First-principles data

YPt5 (P6/mmm), Sc substituting for Y, 1 in 6; DFT-r2SCAN; DOS within ~0.4 eV of EF: 0.635 states/eV per atom
monoclinic Sc5Ta5Ge6 (scandium tantalum germanide) (Pm), germanium-site bismuth (site 3 of 6), 16.7% Bi doping; DFT (LDA); DOS within ~0.4 eV of EF: 0.702 states/eV per atom
monoclinic Co-Os compound Co2Os (C2/c); revPBE; DOS within ~0.4 eV of EF: 1.219 states/eV per atom
R8 Ge (R-3); rev-vdW-DF2; DOS within ~0.4 eV of EF: 0.166 states/eV per atom
rhombohedral Al2CS (R-3m), neutral sulfur monovacancy, supercell size: 28 atoms; DFT-PBEsol (remark: doubtful: the average over energy may be far from the value at the Fermi level itself, and can even change the other way); DOS within ~0.4 eV of EF: 0.058 states/eV per atom
tetragonal Co-Pt-Cu compound Co3Pt2Cu3 (P-4m2); WC; DOS within ~0.4 eV of EF: 1.038 states/eV per atom; spin polarisation near the Fermi level: -64.71 %; max. atomic spin moment ms: 1.874 μB
orthorhombic Ir-Co-Ni-Al compound IrCo2NiAl4 (Pmm2), neutral aluminum monovacancy (next to 2 Co, 4 Ir and 2 Ni), supercell size: 32 atoms; DFT-r2SCAN; DOS within ~0.4 eV of EF: 0.354 states/eV per atom; spin polarisation near the Fermi level: 27.50 %; net spin magnetic moment per cell: 4.237 μB; max. atomic spin moment ms: 0.715 μB
NdLaTe6, neutral Te vacancy (next to 2 Nd and 4 Te) in a sheet, 32-atom cell; DFT-PBEsol; DOS within ~0.4 eV of EF: 0.925 states/eV per atom; spin polarisation near the Fermi level: 65.09 %; max. atomic spin moment ms: 3.186 μB
orthorhombic Fe-Co-Pd-Ni compound FeCoPdNi (Pmmm); DFT-PBEsol; DOS within ~0.4 eV of EF: 0.809 states/eV per atom; spin polarisation near the Fermi level: -56.46 %; max. atomic spin moment ms: 2.850 μB
hexagonal TaPbS2 (tantalum lead sulfide) (P6_3/mmc), tantalum-site niobium, 12.5% Nb doping; DFT-PBE (remark: doubtful: differences from other cells or methods may come from unequal k-meshes, smearings or other settings); DOS within ~0.4 eV of EF: 0.344 states/eV per atom
orthorhombic CoNiGe2 (cobalt nickel germanide) (Pmc2_1), cobalt-site lithium, 12.5% Li doping; DFT (LDA); DOS within ~0.4 eV of EF: 0.371 states/eV per atom
WC (Immm), under -1.5% of biaxial strain in the (110) plane; DFT-r2SCAN; DOS within ~0.4 eV of EF: 0.482 states/eV per atom
C15 ZrMo2 (Fd-3m), Y substituting for Zr, 1 in 8; WC; DOS within ~0.4 eV of EF: 0.682 states/eV per atom
cubic V3Si, silicon-site germanium, 1/8 substitution; DFT-PBEsol; DOS within ~0.4 eV of EF: 1.246 states/eV per atom
hexagonal Li2CSe3 (P6_3/mcm), carbon-site boron, 25% B doping; LAK (remark: doubtful); DOS within ~0.4 eV of EF: 0.201 states/eV per atom
trigonal Y-Sc-Tl compound Y2ScTl9 (P-3m1); DFT (LDA); DOS within ~0.4 eV of EF: 0.513 states/eV per atom
BC2As (Pmm2), under +1% of biaxial strain in the (100) plane; DFT-PBEsol; DOS within ~0.4 eV of EF: 0.033 states/eV per atom
hexagonal TiMo3N4 (titanium molybdenum nitride) (P-6m2), neutral nitrogen monovacancy (next to 6 Mo), +1.5% biaxial strain in the (0001) plane, 32-atom supercell; DFT-PBE; DOS within ~0.4 eV of EF: 0.507 states/eV per atom
orthorhombic Ti-Mo-Al compound TiMoAl4 (Amm2), aluminum-site zinc (site 3 of 4), 1/24 substitution; r2SCAN+rVV10; DOS within ~0.4 eV of EF: 0.548 states/eV per atom
cubic Ta-Au-Ag compound Ta6AuAg (Pm-3), silver-site palladium, 1/4 substitution; DFT-PBE (remark: doubtful); DOS within ~0.4 eV of EF: 1.057 states/eV per atom
orthorhombic Fe-Co-Ni compound Fe5Co4Ni (Cmmm), iron-site manganese (next to 4 Co and 4 Ni), 20% Mn doping; DFT (LDA); DOS within ~0.4 eV of EF: 0.948 states/eV per atom; spin polarisation near the Fermi level: -47.46 %; net spin magnetic moment per cell: 21.36 μB; max. atomic spin moment ms: 2.974 μB
ZrSi2 (Cmcm), neutral Zr vacancy, 30-atom cell; DFT (LDA); DOS within ~0.4 eV of EF: 0.247 states/eV per atom
YSc5N6 (P-3m1), neutral Sc vacancy (site 2 of 3), 36-atom cell; DFT-PBEsol (remark: doubtful); DOS within ~0.4 eV of EF: 0.285 states/eV per atom
HfTaSe4 (hafnium tantalum selenide), selenium-site chlorine (next to 1 Hf and 2 Ta) in a sheet, biaxial strain ε∥ = -3%, Cl doping level 6.25%; DFT-PBE; DOS within ~0.4 eV of EF: 0.286 states/eV per atom